InAlO3 [P63/mmc], neutral O vacancy (3-fold site), 30-atom cell by PBEsol -> calculated largest gap near EF 0.805 eV, calculated occupied-unoccupied gap 0.801 eV
Na3AgS2 [Ibam] by HSE06 -> calculated largest gap near EF 3.332 eV, calculated occupied-unoccupied gap 3.332 eV
AlBN2 [Pmc21] by mBJ -> calculated largest gap near EF 5.596 eV, calculated occupied-unoccupied gap 5.596 eV
Si2GeSn [R3m], B substituting for Si (next to 1 Ge and 3 Sn), 1 in 14 by LDA -> calculated largest gap near EF 0.280 eV, calculated occupied-unoccupied gap 0.000 eV
PtS2, neutral vacancy on the Pt sublattice (V(Pt)) in a sheet, +2% in-plane biaxial strain, 36-atom supercell by PBEsol -> calculated largest gap near EF 0.587 eV, calculated occupied-unoccupied gap 0.587 eV
Hf2GeSiO8 [I-4m2], N on the O site (N(O)) (next to 1 Si), 12.5% N doping by PBEsol -> calculated largest gap near EF 3.183 eV, calculated occupied-unoccupied gap 0.089 eV
Na6Sn2S7 [C2/c] by HSE06@PBE -> calculated largest gap near EF 3.054 eV, calculated occupied-unoccupied gap 3.054 eV
InGa2AlO6 [R3], Pb substituting for In, 1 in 4 by PBEsol -> calculated largest gap near EF 1.347 eV, calculated occupied-unoccupied gap 0.000 eV
WS2, neutral S-on-W antisite (S(W)) in a sheet, simulation box of 36 atoms by HSE06 (remark: doubtful) -> calculated largest gap near EF 0.873 eV
GaAs, Sb on the As site (Sb(As)), substitution level 1/16 by HSE06@PBE -> calculated largest gap near EF 1.016 eV, calculated occupied-unoccupied gap 1.016 eV; vs experimental value: undoped GaAs (F-43m): band gap = 1.4 eV (300 K)
NaHTeO4 [P21/c] by PBE -> calculated largest gap near EF 2.360 eV, calculated occupied-unoccupied gap 2.329 eV
KLiAgI3 [Pmm2], neutral vacancy on the Li sublattice (V(Li)), simulation box of 24 atoms by PBE (remark: doubtful: the moment doesn't fit the electron count, so bands are partly filled on this k-mesh) -> calculated largest gap near EF 2.648 eV, calculated occupied-unoccupied gap 0.000 eV
CdZnS2 [P-4m2], Al on the Cd site (Al(Cd)), substitution level 1/8 by LDA -> calculated largest gap near EF 1.322 eV, calculated occupied-unoccupied gap 0.000 eV
CdS [I-4m2], Cl on the S site (Cl(S)), 1-in-16 doping, with -0.5% equibiaxial strain parallel to (001) by LDA -> calculated largest gap near EF 0.724 eV, calculated occupied-unoccupied gap 0.000 eV; vs experimental value: undoped CdS (P63mc): band gap = 2.42 eV (bulk)
In2GaAl3P6 [Cm], neutral vacancy on the Al sublattice (V(Al)) (site 2 of 2), simulation box of 36 atoms by r2SCAN (remark: doubtful: the moment doesn't fit the electron count, so bands are partly filled on this k-mesh) -> calculated largest gap near EF 1.366 eV, calculated occupied-unoccupied gap 0.000 eV
Sn3GeO8 [C2/m], neutral O vacancy (site 1 of 3), 36-atom cell by PBEsol -> calculated largest gap near EF 1.117 eV, calculated occupied-unoccupied gap 1.117 eV